Computed values

We ran r2SCAN on HSE06 geometries on C substituting for N neighboring B substituting for Al (CN–BAl) in AlN (charge +2, spin 1/2, about Cs symmetry, nucleus: N with 1 B at 1.51 Å and 3 Al at 1.92 to 2.00 Å, 2.57 Å from the atom with the most spin, mean of 2 alike) and found that its spin-up minus spin-down electron count in the atom's Voronoi cell is 0.027 electrons. We ran DD-PBE0 on HSE06 geometries on Fe substituting for Mg (FeMg) in MgO (charge 0, spin 2, about C2h symmetry, nucleus: Fe with 6 O at 2.12 to 2.15 Å, part of the defect and with the most spin) and found that its spin-up minus spin-down electron count in the atom's Voronoi cell is 3.708 electrons.